Simulation summary

* intermetallic PtAu in #221: EAM (force field) (remark: without LO-TO splitting) highest Γ-point phonon frequency 116 cm-1
* SnTe (tin telluride) in #166: rVV10 (remark: without LO-TO splitting) highest Γ-point phonon frequency 155 cm-1